Simulation summary

Crystal	Space group	System	Functional	Remark	Result
substitutional S on the O site near the interface of amorphous SiO2 on monolayer MoS2	-	within a-SiO2, 2.5 Å beyond interface 2, first shell of 2 Si	HSE06+D3(BJ)	one site in one model	integrated spin density in charge state 0 0.00 Bohr magnetons; shortest bond distance from the S atom, to a neighbouring Si, charge state 0 2.115 Å; net atomic charge on the S atom from IAO population analysis, charge state 0 -0.46 e
β-Ga2O3	C2/m	Sn on Ga's site next to Zn on Ga's site, charge 0, on the Ga site with 6 O at 1.94 to 2.07 Å	DFT (r2SCAN)	-	Q_O (Bader, single atom at r = 1.3 Å from the defect centre) -1.29 e; Q_O (Bader, single atom at r = 1.5 Å from the defect centre) -1.30 e; Q_O (Bader, single atom at r = 2.5 Å from the defect centre) -1.29 e; O Bader charge averaged over 3 atoms located 2.6 Å from the center of the defect -1.31 e; Q_Ga (Bader, single atom at r = 2.8 Å from the defect centre) 2.00 e; O Bader charge averaged over 4 atoms located 3.4 Å from the center of the defect -1.30 e